r²SCAN run on Ir3Mg3Si8 (F-43m, No. 216), Ir-193 Mossbauer data finished: quadrupole splitting (Ir) = 0.96 mm/s, field gradient Vzz (Ir) = 5.69 ×10²¹ V/m², field gradient's asymmetry (Ir) = 0.79
r²SCAN run on Au2Pd8Mg (C2/m, No. 12), Au-197 Mossbauer data finished: quadrupole splitting (Au) = -0.09 mm/s, field gradient Vzz (Au) = -0.81 ×10²¹ V/m², field gradient's asymmetry (Au) = 0.73